In the lab, PdF2 (P42/mnm) shows a Néel temperature of 217 K (rutile). With r²SCAN fit to orders, Monte Carlo, we obtain for tetragonal PdF₂ (transition: Néel) a T_N (fit to magnetic configurations) of 301 K.
Calculations on KCoO₂ (space group I4̄2d) (transition: Néel) with r²SCAN+U fit to orders, Monte Carlo yield a T_N (fit to magnetic configurations) of 680 K.